Computed values

With GGA-PBE, we obtain for 15R-ZnS (R3m) a computed band gap of 2.07 eV. Experimentally, ZnS (cubic, F-43m) has a band gap of 3.67 eV (298 K).

With GGA-PBE, we obtain for monoclinic sodium alanate (NaAlH4) (No. 12) a computed band gap of 4.93 eV.

Calculations on MnNb4N5 (R-3m) with r²SCAN yield a volume of 10.5 Å³/atom.

With r²SCAN+rVV10, we obtain for rhombohedral Be3FNO (No. 160) a net moment of 0.00 μB/atom.